{"compound": "ReFeRhGe", "space_group": "F-43m", "method": "WC", "total magnetic moment per atom [μ_B/atom]": 0.7}
{"compound": "RbLi2SbCl6", "space_group": "R-3", "method": "PBEsol", "VRH shear modulus G [GPa]": 7.73, "polycrystalline Young's modulus (Hill) [GPa]": 19.86, "elastic modulus C11 [GPa]": 32.47, "elastic modulus C12 [GPa]": 10.60, "elastic modulus C13 [GPa]": 7.60}
{"compound": "C3H12AlN", "space_group": "R3m", "system": "at 2 GPa", "method": "MGGAC", "remark": "doubtful", "effective mass of electrons [m₀]": 1.60}
{"compound": "HfRuRhIn", "space_group": "P4/nmm", "method": "PBEsol", "energy relative to the F-43m ordering [meV/atom]": -10.95}
{"compound": "MnAg3", "space_group": "P4/mmm", "system": "strained +1.2% in shear between [110] and [001]", "method": "PET-OMat-S (machine-learned potential)", "strain energy [meV/atom]": 0.331, "tangential stress [GPa]": 0.505}
{"compound": "ScMn2Ga4", "space_group": "I4/mmm", "method": "PBEsol", "elastic modulus C13 [GPa]": 44.44, "elastic modulus C33 [GPa]": 267.1, "elastic modulus C44 [GPa]": 46.83, "maximum local spin moment [μB]": 2.108, "Poisson's ratio from the Hill-averaged bulk and shear moduli": 0.261, "longitudinal wave speed c_L in a polycrystal [km s⁻¹]": 5.394}
{"compound": "Mn3NiAl4", "space_group": "C2/m", "method": "PET-OMat-S (machine-learned potential)", "remark": "doubtful: it relaxed to a cell whose proportions differ from the given one's by over 8%", "volume per atom [Å³ per atom]": 13}
{"compound": "MnCuGa2", "space_group": "P4/mmm", "method": "PBEsol", "volume per atom [Å³ per atom]": 13}